With AM05, we obtain for the (110) facet of B2 LuAu (10.0 Å film) a calculated energy gap of 0.0 eV. Measurements on bulk LuAu (CsCl type, Pm-3m) find a band gap of 0 eV (a metal, no gap).
With r2SCAN meta-GGA, we obtain for FeB-type HfSi a density of states within about 0.4 eV of the Fermi energy of 0.254 states/eV per atom.
Calculations on WMo3Te2S6 (Pm) with PW91 (remark: doubtful: it includes the strain energy of another functional's geometry) yield an E_form of -0.7 eV atom⁻¹.
With LAK, we obtain for the (010) facet of Bi₃SbSeTe₅ (Cm, no. 8) (6.5 Å film) (remark: doubtful: it includes the strain energy of another functional's geometry) a surface energy σ of 0.3 J m-2.
With r²SCAN+rVV10, we obtain for Ag substituting for Ge in alpha-PbO2-type GeO2 (Pbcn) (25% Ag) a total spin moment m_s of the cell of 1 μ_B and a maximum local spin moment of 0.359 μ_B.
With PBE+D3(BJ), we obtain for a 2D sheet of HfZrTiSe₆ (R3, no. 146) (2 layers) a work function φ of 5.3 eV.
With HSE06@PBE, we obtain for the (110) facet of MgZnO₂ (P4/mmm, no. 123) (8.5 Å film) a calculated energy gap of 3.0 eV. In the lab, Mg0.5Zn0.5O (alloy) shows a band gap of 4.5 eV (film).
Calculations on the (11-20) facet of In₂AlP₂As (P3m1, no. 156) (6.2 Å film) with DFT-LDA (remark: doubtful: it includes the strain energy of another functional's geometry) yield a surface energy σ of 0.8 J m-2.
Calculations on TiIrO₃ (R3c, no. 161) with LAK yield a total magnetic moment per atom of 0.2 μ_B/atom.
Calculations on Ga substituting for Sn (site 2 of 3) in Sn3Ge3N8 (Pm) (1 in 6) with DFT-LDA yield a lattice constant a of 8.318 angstrom, a length of lattice vector b of 3.200 angstrom, a c-axis lattice parameter of 8.427 angstrom, an avg. dopant–NN distance (4 neighbors) of 1.887 angstrom and a change in average atomic volume of -1.420 %.
With MACE-MPA-0 (machine-learned potential), we obtain for MgZnSiGeO₆ (R3, no. 146) an E_form of -2.3 eV atom⁻¹.
With r2SCAN meta-GGA, we obtain for TaCrN2 (P-6) (remark: doubtful: it includes the strain energy of another functional's geometry) an E_form of -0.8 eV atom⁻¹.